Computed values

Formula & Space group & Case & Functional & Remark & Result \\
\hline
Mg2AlSbN4 (213) surface & I-4 & - & DFT (r2SCAN) & may be polar & surface energy σ 2.2 J m-2 \\
G-lanthanum disilicate (103) surface & P2_1/c & - & DFT (r2SCAN) & - & surface energy σ 1.0 J m-2 \\
ScAl(BO3)2 & R-3 & - & DFT (r2SCAN) & - & largest eigenvalue of κ_lat (r2SCAN, phonon BTE, T = 300 K) 22.80 W/m·K; lattice heat conductivity over linear thermal expansivity (λ_lat/α) at room temperature with the r2SCAN functional 4.19 MW/m \\
ZnIn2GeN4 & I-4 & - & r2SCAN+rVV10 & - & orientationally averaged coefficient of linear thermal expansion α_L at room temperature from fully quasiharmonic r²SCAN calculations 4.1 ppm/°C; proportion of the positive part of the thermal expansion coefficient α at room temperature cancelled by phonons with Grüneisen parameter γ < 0, from the r2SCAN functional 4 % \\
ordered Zr0.2Ti0.8C & C2/m & - & DFT (r2SCAN) & - & electrical resistivity due to phonon scattering at room temperature in the direction of highest conductivity (r²SCAN plus any spin-orbit coupling correction) 14.18 uOhm cm \\
SrAl2GeO6 & P2_1/c & - & DFT (r2SCAN) & - & calculated density 4.46 g/cm3; signed distance to the hull of all other phases (positive above) 31 meV atom⁻¹; cohesion energy 5.88 eV/atom \\
AgGeSbO5 & Pna2_1 & - & hybrid DFT (HSE06) & - & calculated energy gap 2.8 eV \\
Cu2CdGeTe2Se2 & C2 & - & r2SCAN with independent particles and HSE06's gap, at long wavelengths & - & long-wavelength birefringence in the independent-particle approximation 0.181; index of refraction n(λ → ∞) at the independent-particle level 3.18 \\
FeCoNiCu & Pmmm & - & DFT (r2SCAN) & - & formation energy from the elements 0.0 eV/atom \\
KBa2V4Si2N11 & P4bm & - & at 0 K, r2SCAN & - & maximum clamped Pockels coefficient r^S 7.31 pm/V; largest n³r at constant strain 141.5 pm/V; constant-strain n³r normalised by the permittivity along the field for the most favourable direction 9.12 pm/V \\
Na2NiTiO4 & Pbcm & - & r2SCAN+U & without LO-TO splitting & highest optical phonon frequency at Γ 667 cm-1 \\
MgCu2Ge & P6_3/mmc & - & DFT (r2SCAN) & - & magnetic moment 0.0 μB per atom \\
Sc2GaN3 & Cmc2_1 & - & DFT (r2SCAN) & - & formation energy from the elements -1.5 eV/atom \\
CdTa2O6 (cadmium metatantalate) & R3 & - & r2SCANh & without LO-TO splitting & highest optical phonon frequency at Γ 960 cm-1 \\
BN (boron nitride) & Pm & temperature: 300, grain: 20 & DFT (r2SCAN) & - & average LTC at room temperature excluding isotope scattering, from r2SCAN Boltzmann transport calculations 85.38 W/m·K; four-phonon scattering rate of heat-carrying phonons normalized to their total rate at room temperature (Boltzmann equation, r2SCAN functional) 8.0 %; Λ at κ_cum/κ_L = 0.5 (r2SCAN phonon BTE, 300 K) 38.2 nm \\
Ba3AlO4F & Pnma & - & hybrid DFT (HSE06) & - & calculated E_g^dir 4.93 eV \\
YCo2Si2 & C2/m & - & DFT (r2SCAN) & the magnetic order is undecided & magnetic moment 0.0 μB per atom \\
TlBiTeSe & R3m & temperature: 300, bands: hse06, carriers: holes, doping: 19 & r2SCAN's bands fitted to HSE06's (with spin-orbit coupling) & - & bandgap of the input band structure (HSE06 with SOC) 0.21 eV \\
Hg2ZrTe2 & R3m & - & r2SCAN+rVV10, for the best-conducting or the mean polarisation & above a zero of ε1 at 0.54 eV that is too damped to count & lowest plasmon energy (best-conducting or mean polarization) 14.85 eV \\
ThTeS & R3m & - & HSE06+D3 & - & V/N 30 Å3/atom \\
Ag2BeGeS4 & I-4 & - & DFT (r2SCAN) & - & V/N 20 Å3/atom \\
AgMoOF5 & P-1 & - & the Bethe-Salpeter equation (on r2SCAN's bands) & - & Bethe-Salpeter binding energy E_b of the first singlet exciton 1.430 eV; E(first bright exciton) − E(S_1) 542 meV; energy difference ΔE between the first non-dark singlet state and the lowest singlet state 0.000 meV; first bright exciton's total oscillator strength 0.15 per nm³; first bright exciton's oscillator strength in its most strongly absorbed polarisation 0.4 per nm³; singlet–triplet energy gap ΔE_ST 33.7 meV \\
rock-salt CaTe & Fm-3m & - & hybrid DFT (HSE06) & without LO-TO splitting & highest optical phonon frequency at Γ 155 cm-1 \\
Mg2Si5As8 (110) surface & P-4 & - & DFT (r2SCAN) & - & surface energy σ 0.5 J m-2 \\